Cd2BaCs2Se4 in C2/m, Sb on the Se site (3-fold site), 1 in every 12 substituted | r2SCAN+D4 | total magnetization of the cell 1 μ_B | maximum spin magnetic moment on a single atom 0.386 μ_B